Calculated properties

HSE06+BSE gives hexagonal Ga₂BaO₄ (space group P6₃22) a refractive index at 589 nm with excitons of 1.912.
DFT-r2SCAN predicts that trigonal PdCoSb₂ (space group P-3m1) has a lattice constant a of 3.975 Å, a lattice constant c of 5.391 Å, a density of 9.205 g/cm³, a mean distance to the nearest neighbour of 2.604 Å and a mean distance from Pd to its 8 nearest neighbours of 2.743 Å.
DFT-HSE06 gives strontium incorporated on the yttrium sublattice (Sr_Y) in tetragonal Ga₂Cu₂Y (space group I4/mmm) (substituted fraction x = 1/5) (remark: doubtful: the average over energy may be far from the value at the Fermi level itself, and can even change the other way) a density of states within about 0.4 eV of the Fermi level of 0.398 states/eV per atom.
r2SCAN+rVV10 gives Sc4Ni4Ga3Si (space group P2/m) a density of states within about 0.4 eV of the Fermi level of 0.651 states/eV per atom.
DFT-PBEsol predicts that rhombohedral AlCu₂Co (space group R3m) has a bulk modulus of 156 GPa.
HISS predicts that a (010)-oriented monoclinic ZnCdMg₂Se₄ surface (space group Cm) (d_slab = 6.3 Å) has a calculated smallest direct gap of 3.631 eV.
DFT-PBEsol predicts that cubic RuPdFe₂Nb₁₂ (space group Fm-3) has a density of states within about 0.4 eV of the Fermi level of 0.868 states/eV per atom and an energy of mixing from Nb6FeRu and Nb6FePd in the Pm-3 structure of -6.690 meV/atom.
optB88-vdW gives a neutral nitrogen interstitial defect (Nᵢ) in rhombohedral Pd₄Rh (space group R-3m) (cell size N_atoms = 35) a density of states within about 0.4 eV of the Fermi level of 1.601 states/eV per atom.
DFT-HSE06 gives a (010)-oriented monoclinic SnSr₅Se₆ surface (space group C2/m) (d_slab = 19.6 Å) (remark: doubtful: it includes the strain energy of another functional's geometry) a surface energy of 0.7 J/m².
DFT (LDA) predicts that RbIn4I5 (space group I4/m) (remark: without LO-TO splitting) has a highest zone-center phonon frequency of 124 cm⁻¹.
DFT (LDA) gives trigonal SiSb₄Te₇ (space group P-3m1) a calculated gap between filled and empty levels of 0.124 eV.
DFT-HSE06 gives a (101)-oriented tetragonal AgAuZr₄ surface (space group P4/mmm) (d_slab = 12.5 Å) a work function of 3.1 eV.
vdW-DF2 gives the neutral scandium self-interstitial (Scᵢ) in monoclinic Cu₂FeSc₈ (space group C2/m) (cell size N_atoms = 33) a density of states within about 0.4 eV of the Fermi level of 0.947 states/eV per atom.
DFT-HSE06 gives a (110)-oriented cubic InScFr₂Cl₆ surface (space group Fm-3m) (d_slab = 7.7 Å) a mean distance to the nearest neighbour of 2.742 Å, a distance between the film's outermost nuclei of 6.585 Å and a shortest distance between two atoms of 2.404 Å.
DFT-PBEsol predicts that rhodium incorporated on the indium sublattice (Rh_In) in thortveitite-type In₂Si₂O₇ (substituted fraction x = 1/8) has a substitution energy of 3.3 eV.
DFT-r2SCAN gives tetragonal Cu₂Sc₃ (space group P4/mmm) a lattice constant a of 3.233 Å, a lattice constant c of 17.85 Å, a density of 4.664 g/cm³, a mean distance to the nearest neighbour of 2.840 Å and a shortest distance between two atoms of 2.792 Å.